| Formula | Symmetry | System | Functional | Remark | Result |
|---|---|---|---|---|---|
| CdHgTe2 | P3m1 | In substituting for Cd (site 3 of 3), 1 in 9 | mBEEF | doubtful: it includes the strain energy of another functional's geometry | substitution energy 0.56 eV |
| In3AlP2Sb2 | Pm | Cd substituting for In (site 3 of 3), 1 in 12 | r²SCAN+SOC | doubtful: it includes the strain energy of another functional's geometry | substitution energy 0.46 eV |
| intermetallic Sc₃Zr₂Co₂ | C2/m, no. 12 | (001) face, d_slab = 7.4 Å | DFT-r2SCAN | - | E_vac − E_F 2.66 eV |
| cadmium mercury telluride Cd₃Hg₂Te₅ | Cm, no. 8 | neutral tellurium vacancy defect (next to 3 Cd and 1 Hg), 30-atom cell, μ_i = μ_i(pure element) | DFT-r2SCAN | - | E_f 1.93 eV |
| Hf4N | Cmmm | - | DFT-HSE06 | - | computed band gap 0.00 eV |
| scandium copper oxide ScCu₂O₄ | I4₁/a, no. 88 | neutral helium at an interstitial site, periodic cell with 28 atoms | DFT-PBEsol | - | electronic density of states near the Fermi level (within about 0.4 eV) 0.387 states/eV per atom; spin polarization near the Fermi level 26.08 %; total magnetic moment per cell 3.357 Bohr magnetons; maximum atom-resolved spin moment 0.332 Bohr magnetons |
| BaNiAuP | P4/nmm | - | optB86b-vdW | - | electronic density of states near the Fermi level (within about 0.2 eV) 0.648 states/eV per atom |
| intermetallic Rh₆PtGa | C2/m, no. 12 | neutral gallium-on-platinum antisite, periodic cell with 32 atoms | DFT-PBEsol | - | electronic density of states near the Fermi level (within about 0.4 eV) 1.144 states/eV per atom |
| PH₄Br (phosphonium bromide) | P4/nmm, no. 129 | two-dimensional crystal, 3-layer stack | r²SCAN+D3(BJ) | doubtful | m_h* (harmonic average over directions) 3.029 m₀ |
| SnGeSi | P-3m1 | - | DFT-r2SCAN | - | electronic density of states near the Fermi level (within about 0.4 eV) 0.204 states/eV per atom |
| CdSnO3 | R-3c | - | DFT-HSE06 | - | optical transition energy (median) 10.22 eV |
| cesium rubidium telluride CsRbTe₃ | Cmc2₁, no. 36 | (110) face, d_slab = 6.8 Å | AM05 | doubtful: it includes the strain energy of another functional's geometry | surface energy per unit area 0.13 J/m2 |
| Au5Ag6Ga | Immm | (001) surface, 6.0 Å film | DFT-PBEsol | doubtful | electronic density of states near the Fermi level (within about 0.2 eV) 0.358 states/eV per atom |
| Ca₂SiGeO₆ | Fm-3m, no. 225 | - | HISS | - | modulus of rigidity (Hill average) 159.2 GPa; Hill-averaged Young's modulus 391.6 GPa; ω_max(Γ) of the simulation cell 958.9 cm^-1; VRH Poisson's ratio 0.230; isotropic aggregate V_P 9.717 km s⁻¹; polycrystalline shear wave velocity 5.755 km s⁻¹ |
| zircon-type ScVO4 | I41/amd | (110) surface, 4.8 Å film | BLYP | doubtful: it includes the strain energy of another functional's geometry | surface energy per unit area 0.55 J/m2 |
| IrGa2O6 | Pnnm | - | DFT-PBEsol | - | electronic density of states near the Fermi level (within about 0.4 eV) 0.482 states/eV per atom; modulus of rigidity (Hill average) 69.12 GPa; Hill-averaged Young's modulus 177.0 GPa; VRH Poisson's ratio 0.281; isotropic aggregate V_P 5.557 km s⁻¹; polycrystalline shear wave velocity 3.068 km s⁻¹ |
| rubidium indium bismuth hydride RbInBiH | R3m, no. 160 | neutral bismuth-on-indium antisite, periodic cell with 32 atoms | DFT-r2SCAN | doubtful: a label or description may not fit the structure that was computed | average outward displacement of the defect's nearest neighbors 0.100 Å |
| beryllium arsenide BeAs₂ | P2₁/c, no. 14 | (100) face, d_slab = 8.4 Å | PET-OMat-S (machine-learned potential) | - | surface energy per unit area 0.49 J/m2 |
| magnesium silver tin telluride MgAg₂SnTe₄ | I-4, no. 82 | copper-on-silver substitution (site 2 of 2), 1 of 8 replaced | BLYP | doubtful: it includes the strain energy of another functional's geometry | substitution energy 0.24 eV |
| intermetallic Sr₂Pt₄PdGa₃ | P-4m2, no. 115 | neutral platinum vacancy defect (site 1 of 3), 30-atom cell, μ_i = μ_i(pure element) | DFT-HSE06 | doubtful: it includes the strain energy of another functional's geometry | E_f 1.94 eV |
| FrSbO₃ | P-1, no. 2 | neutral francium vacancy defect, periodic cell with 30 atoms | DFT-HSE06 | - | average outward displacement of the defect's nearest neighbors 0.030 Å; largest atomic shift in the host crystal 0.160 Å |
| tin germanide SnGe₇ | C2/m, no. 12 | thallium-on-tin substitution, 1 of 4 replaced | DFT-r2SCAN | - | electronic density of states near the Fermi level (within about 0.4 eV) 0.128 states/eV per atom |
| CuBS2 | I-42d | Re substituting for Cu, 1 in 8 | DFT (LDA) | doubtful: it includes the strain energy of another functional's geometry | substitution energy 3.98 eV |
| intermetallic Co₂CuAl₄ | I4/mmm, no. 139 | - | DFT-PBEsol | - | electronic density of states near the Fermi level (within about 0.2 eV) 0.852 states/eV per atom; modulus of rigidity (Hill average) 57.76 GPa; Hill-averaged Young's modulus 148.8 GPa; elastic stiffness coefficient c11 184.6 GPa; elastic stiffness coefficient c12 81.63 GPa; elastic stiffness coefficient c13 90.75 GPa |
| intermetallic Zr₃Pt₂PdZn₃ | P31m, no. 157 | aluminum-on-zinc substitution, 1 of 9 replaced | rev-vdW-DF2 | - | electronic density of states near the Fermi level (within about 0.4 eV) 0.626 states/eV per atom |
| calcium indium germanide Ca₃In₄Ge₂ | P31m, no. 157 | neutral indium vacancy defect (12-fold site), periodic cell with 27 atoms | DFT-r2SCAN | - | electronic density of states near the Fermi level (within about 0.4 eV) 0.297 states/eV per atom |
| AlGa₃PSb₃ | P3m1, no. 156 | (11-20) face, d_slab = 8.4 Å | DFT-HSE06 | - | electron affinity (EA) 3.73 eV |
| intermetallic Sr₃Cu₉Al₂ | C2/m, no. 12 | - | r²SCAN+rVV10 | - | electronic density of states near the Fermi level (within about 0.4 eV) 0.422 states/eV per atom |
| BiSbSe2Te | P21/m | sheet, 2 layers | DFT (LDA) | - | ionization energy 5.45 eV |
| intermetallic NbRuCo₄ | F-43m, no. 216 | aluminum-on-cobalt substitution, 1 of 16 replaced | DFT-r2SCAN | - | lattice constant a 6.682 Å; average nearest-neighbor distance at the 6-coordinate dopant site 2.394 Å; atomic volume change ΔΩ/Ω_0 0.821 % |
| intermetallic Mg₄ScRh₅ | P4/mmm, no. 123 | (110) face, d_slab = 8.8 Å | DFT-PBEsol | - | E_vac − E_F 4.24 eV |
| intermetallic CuAuSn | F-43m, no. 216 | (110) face, d_slab = 8.6 Å | DFT-HSE06 | doubtful | E_vac − E_F 4.48 eV |